Simulation summary

* O vacancy with added N near the interface of orthorhombic Hf$_{0.5}$Zr$_{0.5}$O$_{2}$(100) on amorphous Al$_{2}$O$_{3}$, d$_{int}$ = 0.7 Å (in a-Al$_{2}$O$_{3}$, from interface #1): DFT-HSE06 (remark: one site in one model; shallow levels aren't counted; the passivant doesn't stay bonded at the defect; the defect moves or rebonds away from this site; includes a wider rearrangement of the stack; a more oxidized form may be more stable) stable charge q for E$_{F}$ at the VBM of orthorhombic Hf$_{0.5}$Zr$_{0.5}$O$_{2}$ 5 e, favoured charge state with the Fermi level at the conduction band edge of orthorhombic Hf$_{0.5}$Zr$_{0.5}$O$_{2}$ -1 e
* an O vacancy near the interface of orthorhombic Hf0.5Zr0.5O2(100) on amorphous SiO2, 5.7 Å into the amorphous SiO2 from interface 1: DFT-r2SCAN (remark: one site in one model; shallow levels aren't counted; includes a wider rearrangement of the stack) stable charge q for E$_{F}$ at the VBM of orthorhombic Hf$_{0.5}$Zr$_{0.5}$O$_{2}$ 2 e, favoured charge state with the Fermi level at the conduction band edge of orthorhombic Hf$_{0.5}$Zr$_{0.5}$O$_{2}$ 0.00 e